{"compound": "cubic Pd₃In intermetallic", "space_group": "Pm-3m", "system": "indium-site germanium (GeIn), sublattice concentration 1/8", "method": "r2SCAN", "substitution energy [eV]": 0.6}
{"compound": "monoclinic CdHgMg₂SSe₃", "space_group": "Cm", "method": "HSE06", "density [g/cm³]": 4.870, "mean distance to the nearest neighbour [Å]": 2.561, "lattice constant a [Å]": 28.48, "lattice constant b [Å]": 4.249, "lattice constant c [Å]": 7.355, "β of the conventional cell [°]": 105.0}
{"compound": "monoclinic Sc₂S₃ (scandium sulfide)", "space_group": "C2/c", "system": "(010) slab, 5.4 Å thick", "method": "N12", "remark": "doubtful: it includes the strain energy of another functional's geometry", "surface energy [J/m2]": 0.4}
{"compound": "hexagonal TaPd₃ intermetallic", "space_group": "P6₃/mmc", "system": "(10-11) slab, 13.2 Å thick", "method": "GAM", "remark": "doubtful: it includes the strain energy of another functional's geometry", "surface energy [J/m2]": 2.0}
{"compound": "triclinic Ag₃MnP₂O₈", "space_group": "P-1", "system": "neutral vacant oxygen site (VO) (site 4 of 4), 42 atoms per supercell", "method": "PBEsol+DMFT", "largest lasting moment of a d shell in the paramagnet [μB]": 3.933, "largest instantaneous moment of a d shell [μB]": 4.000}
{"compound": "Y3Pt2Au3", "space_group": "P31m", "system": "Zr substituting for Y, 1 in 9", "method": "HSE06", "substitution energy [eV]": 0.7}
{"compound": "tetragonal CuInSn₂ intermetallic", "space_group": "P4/mmm", "method": "PET-OMat-S (machine-learned potential)", "volume [Å³/atom]": 23}
{"compound": "MgAuCuO4", "space_group": "Imma", "system": "Na substituting for Mg, 1 in 4", "method": "PET-MAD-S 1.6+D3(BJ) (machine-learned potential)", "remark": "doubtful: it relaxed to a cell whose proportions differ from the given one's by over 8%", "substitution energy [eV]": 3.2}
{"compound": "InGaSSe", "system": "gallium-site magnesium (MgGa) in a sheet, sublattice concentration 1/9", "method": "r2SCAN", "electron affinity [eV]": 5.2}
{"compound": "tetragonal LaInO (lanthanum indium oxide)", "space_group": "P4/nmm", "system": "neutral indium on the lanthanum site (InLa), 24-atom simulation cell, with respect to the elemental phases", "method": "PBEsol", "defect formation energy [eV]": 4.2}
{"compound": "Mn₃Sn intermetallic", "system": "(10-10) thin film, t ≈ 9 Å, outermost Sn atoms replaced with Ge", "method": "PBEsol+DMFT", "largest lasting moment of a d shell in the paramagnet [μB]": 2.932, "largest instantaneous moment of a d shell [μB]": 3.255}
{"compound": "triclinic Ti₂HgCl₄ (titanium mercury chloride)", "space_group": "P-1", "system": "chlorine-site selenium (SeCl) (site 2 of 2), sublattice concentration 1/16", "method": "N12", "remark": "doubtful: a missing or small moment may come from starting with too little spin, or none", "theoretical gap between filled and empty levels [eV]": 0.000}
{"compound": "rhombohedral MgSc₂HfO₆ (magnesium scandium hafnium oxide)", "space_group": "R3", "system": "hafnium-site niobium (NbHf), sublattice concentration 1/4", "method": "MACE-MPA-0 (machine-learned potential)", "substitution energy [eV]": 2.4}
{"compound": "orthorhombic Rb₂PdO₂ (rubidium palladium oxide)", "space_group": "Immm", "system": "(010) slab, 6.1 Å thick", "method": "MS0", "remark": "doubtful: it includes the strain energy of another functional's geometry", "surface energy [J/m2]": 0.5}
{"compound": "O3-CoO₂", "system": "nanosheet, number of layers: 2", "method": "r2SCAN", "net moment [μB/atom]": 0.3}
{"compound": "tetragonal MgAl₂O₄ (magnesium aluminum oxide)", "space_group": "I4₁/amd", "system": "magnesium-site iron (FeMg), sublattice concentration 1/4", "method": "PBEsol", "theoretical gap between filled and empty levels [eV]": 0.000}
{"compound": "orthorhombic ZrRh₂ intermetallic", "space_group": "Pnma", "method": "r2SCAN", "remark": "doubtful: it includes the strain energy of another functional's geometry", "energy of formation [eV/atom]": -0.8}
{"compound": "Ca2IrCuN", "space_group": "P4/mmm", "system": "Sb substituting for Ir, 1 in 6", "method": "PBEsol", "density of states within about 0.4 eV of the Fermi level [states/eV per atom]": 0.340}
{"compound": "tetragonal TiIrRhIn intermetallic", "space_group": "I-4m2", "method": "r²SCAN+SOC", "density of states within about 0.4 eV of the Fermi level [states/eV per atom]": 0.321}
{"compound": "SrTcO3", "space_group": "C2/m", "system": "Ga substituting for Tc, 1 in 6", "method": "HSE06", "lattice constant a [Å]": 12.73, "lattice constant b [Å]": 5.784, "lattice constant c [Å]": 4.246, "mean distance from the doped site to its 5 nearest neighbours [Å]": 2.098, "change in volume per atom [%]": 1.663}
{"compound": "orthorhombic Ti₂GeSi₃", "space_group": "Pmm2", "system": "(110) slab, 6.7 Å thick", "method": "HSE06", "remark": "doubtful: it includes the strain energy of another functional's geometry", "surface energy [J/m2]": 1.5}
{"compound": "RhNiAuIn", "space_group": "F-43m", "system": "neutral Au-on-Ni antisite, 32-atom cell, from the pure elements", "method": "PBEsol", "defect formation energy [eV]": 0.2}
{"compound": "monoclinic NbSn₂Se₅S", "space_group": "Cm", "method": "r²SCAN+D3(BJ)-ATM", "energy of formation [eV/atom]": -0.6}
{"compound": "Hf₂Mn₃Fe intermetallic", "system": "(10-10) thin film, roughly 12 angstroms thick, using the ordered phase's crystallographic axes", "method": "PBEsol", "lattice constant a [Å]": 4.801, "lattice constant b [Å]": 8.091, "mean distance to the nearest neighbour [Å]": 2.516, "height between the outermost atoms [Å]": 11.24}